{"compound": "cleavage of the Ti-O bond in Ti(OH)3-OSi(OH)3 (a model cluster for Ti silicate) by aqueous HF", "system": "3 additional explicit H₂O, etchant at 1 mol L⁻¹, path starting with binding of the new group at the metal center", "method": "PBE0-D3(BJ)/SMD//B3LYP-D4", "remark": "this method missed its lab check; the change with temperature is unreliable; the metal has fewer neighbors than in many solids, so may react far more easily than its film; the metal may hold too few waters; ωB97M-V's barriers on metals are below measured ones; forms with a further bridge, which can be much lower, were left out", "log10 of the Eyring rate constant per bond (s⁻¹) at 80 °C and 1 M etchant": 6.7}
{"compound": "aqueous etching reaction in which HF acts with HCl to split the Si–N bond of Si(NH2)(OH)2-NHSiH3 (a model cluster for Si3N4)", "system": "associative mechanism, 3 additional explicit waters, preformed etchant complex at 1 mol/L", "method": "PBE0-D3(BJ)/SMD//B3LYP-D4", "remark": "this method missed its lab check; the change with temperature is unreliable; probably overstates the barrier, as another protonated group would leave first; rough, as its top isn't a saddle; ωB97M-V's Si-N barriers are far below those from measured etch rates", "log10 of the reaction rate per bond in 1/s from the Eyring equation at 80 °C with the preassociated etchant complex at 1 M": 9.7}
{"compound": "the aqueous cleavage of the Zn-S bond of Zn(OH)(H2O)2-SH (a cluster model of ZnS) by OH⁻", "system": "3 further explicit waters, etchant at 1 mol/L, hydrolysis", "method": "LC-ωPBE-D3(BJ)/SMD//B3LYP-D4", "remark": "this method missed its lab check; the change with temperature is unreliable; the metal has fewer neighbors than in many solids, so may react far more easily than its film; the metal may hold too few waters; ωB97M-V's barriers on metals are below measured ones", "log10 of the Eyring rate constant per bond (s⁻¹) at 80 °C and 1 M etchant": 3.5}
{"compound": "the aqueous cleavage of the Ge-H bond of GeH3-H by OH⁻ with N(CH3)4⁺", "system": "3 further explicit waters, etchant at 1 mol/L, its parts already together, associative path", "method": "r2SCAN-D4/SMD//B3LYP-D4", "remark": "this method missed its lab check; the change with temperature is unreliable; rough, as its top isn't a saddle; ωB97M-V's barriers for Ge and SiGe are far above those from measured etch rates", "log10 of the reaction rate per bond in 1/s from the Eyring equation at 80 °C with the preassociated etchant complex at 1 M": -5.2}
{"compound": "aqueous Zr-O scission with OH⁻ as the etching species (Zr(OH)3-OZr(OH)3 cluster for ZrO2)", "system": "etchant at 1 mol/L, no additional explicit waters, hydrolysis path", "method": "LC-ωPBE-D3(BJ)/SMD//B3LYP-D4", "remark": "this method missed its lab check; the change with temperature is unreliable; the metal has fewer neighbors than in many solids, so may react far more easily than its film; the metal may hold too few waters; with so few waters the barrier may be far off; ωB97M-V's barriers on metals are below measured ones; forms with a further bridge, which can be much lower, were left out", "log10 of the Eyring rate constant per bond (s⁻¹) at 80 °C and 1 M etchant": 0.4}
{"compound": "aqueous cleavage of the Si-H bond of SiH-H on an edge of a ten-atom cage cut from silicon and capped with H, as on a (100) face (a cluster model of silicon) by HF with H3O⁺", "system": "with 3 extra waters treated explicitly, 1 mol L⁻¹ preassembled etchant, direct pathway involving no adduct", "method": "PBE0-D3(BJ)/SMD//B3LYP-D4", "remark": "this method missed its lab check; the change with temperature is unreliable", "log10 of the reaction rate per bond in 1/s from the Eyring equation at 80 °C with the preassociated etchant complex at 1 M": -3.1}
{"compound": "the aqueous cleavage of the Ti-N bond of TiF3-NH2 (a cluster model of the oxidised surface of a nitride of Ti) by HCl", "system": "3 further explicit waters, etchant at 1 mol/L, its parts already together, a path on which the metal first binds the new group", "method": "DLPNO-CCSD(T)/CBS//B3LYP-D4 plus ωB97M-V/SMD solvation", "remark": "this method missed its lab check; the change with temperature is unreliable; the metal has fewer neighbors than in many solids, so may react far more easily than its film; the metal may hold too few waters; ωB97M-V's barriers on metals are below measured ones", "log10 of the reaction rate per bond in 1/s from the Eyring equation at 80 °C with the preassociated etchant complex at 1 M": 3.1}
{"compound": "aqueous-phase rupture of the Sn–O linkage by HF in a tin-oxo photoresist modeled as the cluster Sn(CH3)(OH)2-OSn(OH)2CH3", "system": "3 additional explicit H₂O, etchant at 1 mol L⁻¹, path starting with binding of the new group at the metal center", "method": "PBE0-D3(BJ)/SMD//B3LYP-D4", "remark": "this method missed its lab check; the change with temperature is unreliable; the metal has fewer neighbors than in many solids, so may react far more easily than its film; the metal may hold too few waters; ωB97M-V's barriers on metals are below measured ones; forms with a further bridge, which can be much lower, were left out", "log10 of the Eyring rate constant per bond (s⁻¹) at 80 °C and 1 M etchant": 9.4}
{"compound": "Ge-O bond breaking by F⁻(aq) in GeO2 modeled as a Ge(OH)3-OGe(OH)3 cluster", "system": "6 added explicit waters, c(etchant) = 1 mol/L, along the associative path", "method": "ωB97M-V/C-PCM//B3LYP-D4", "remark": "this method missed its lab check; the change with temperature is unreliable", "log10 of the Eyring rate constant per bond (s⁻¹) at 80 °C and 1 M etchant": 4.6}
{"compound": "aqueous Hf-O scission with HF2⁻ as the etching species (HfF3-OHf(OH)3 cluster for HfO2)", "system": "3 additional explicit H₂O, etchant at 1 mol L⁻¹, path starting with binding of the new group at the metal center", "method": "LC-ωPBE-D3(BJ)/SMD//B3LYP-D4", "remark": "this method missed its lab check; the change with temperature is unreliable; the metal has fewer neighbors than in many solids, so may react far more easily than its film; the metal may hold too few waters; ωB97M-V's barriers on metals are below measured ones; forms with a further bridge, which can be much lower, were left out", "log10 of the Eyring rate constant per bond (s⁻¹) at 80 °C and 1 M etchant": 3.8}
{"compound": "oxidation of the Ge–Si bond in Ge(OSiH3)2(SiH3)-SiH3 (a cluster model of native-oxide-covered SiGe) by aqueous H2O2", "system": "with 3 extra water molecules treated explicitly, 1 mol L⁻¹ etchant, oxidation via a multistep mechanism", "method": "PBE0-D3(BJ)/SMD//B3LYP-D4", "remark": "this method missed its lab check; the change with temperature is unreliable; ωB97M-V's barriers for Ge and SiGe are far above those from measured etch rates", "log10 of the Eyring rate constant per bond (s⁻¹) at 80 °C and 1 M etchant": -1.8}
{"compound": "aqueous F⁻/NH4⁺ cleavage of the Ge–Ge bond in GeH2(OH)–GeH3, a cluster model for germanium", "system": "associative mechanism, 3 additional explicit waters, preformed etchant complex at 1 mol/L", "method": "PBE0-D3(BJ)/SMD//B3LYP-D4", "remark": "this method missed its lab check; the change with temperature is unreliable; ωB97M-V's barriers for Ge and SiGe are far above those from measured etch rates", "log10 of the reaction rate per bond in 1/s from the Eyring equation at 80 °C with the preassociated etchant complex at 1 M": -6.4}
{"compound": "H3O⁺-assisted aqueous reaction of H3PO4 with the low-k SiOCH model cluster Si(OSiH3)2(CH3)-OSiH3 that breaks the Si–O bond", "system": "with 3 extra waters treated explicitly, 1 mol L⁻¹ preassembled etchant, direct pathway involving no adduct", "method": "r2SCAN-D4/SMD//B3LYP-D4", "remark": "this method missed its lab check; the change with temperature is unreliable", "log10 of the reaction rate per bond in 1/s from the Eyring equation at 80 °C with the preassociated etchant complex at 1 M": -0.9, "log10 of the reaction rate per bond in 1/s from the Eyring equation at 160 °C with the preassociated etchant complex at 1 M": -0.3}
{"compound": "the aqueous cleavage of the Si-O bond of Si(OSiH3)2(OH)-OH (a cluster model of SiO2) by H3PO4 with H3O⁺", "system": "3 further explicit waters, etchant at 1 mol/L, its parts already together, associative path", "method": "r2SCAN-D4/SMD//B3LYP-D4", "remark": "this method missed its lab check; the change with temperature is unreliable", "log10 of the reaction rate per bond in 1/s from the Eyring equation at 80 °C with the preassociated etchant complex at 1 M": 0.2, "log10 of the reaction rate per bond in 1/s from the Eyring equation at 160 °C with the preassociated etchant complex at 1 M": 0.6}
{"compound": "aqueous-phase Hf–O bond scission via O-attack of NH2OH on the HfO2 model cluster Hf(OH)3-OHf(OH)3", "system": "3 additional explicit H₂O, etchant at 1 mol L⁻¹, path starting with binding of the new group at the metal center", "method": "ωB97M-V/C-PCM//B3LYP-D4", "remark": "this method missed its lab check; the change with temperature is unreliable; the metal has fewer neighbors than in many solids, so may react far more easily than its film; the metal may hold too few waters; ωB97M-V's barriers on metals are below measured ones; forms with a further bridge, which can be much lower, were left out", "log10 of the Eyring rate constant per bond (s⁻¹) at 80 °C and 1 M etchant": 3.2}
{"compound": "Si(OH)2-O Si-O bond of the ring Si(OH)2O(SiH2O)2 (a strained SiO2 cluster model) cleaved by HF with H3PO4 in water", "system": "associative mechanism, 3 additional explicit waters, preformed etchant complex at 1 mol/L", "method": "LC-ωPBE-D3(BJ)/SMD//B3LYP-D4", "remark": "this method missed its lab check; the change with temperature is unreliable", "log10 of the reaction rate per bond in 1/s from the Eyring equation at 80 °C with the preassociated etchant complex at 1 M": 3.4, "log10 of the reaction rate per bond in 1/s from the Eyring equation at 160 °C with the preassociated etchant complex at 1 M": 3.2}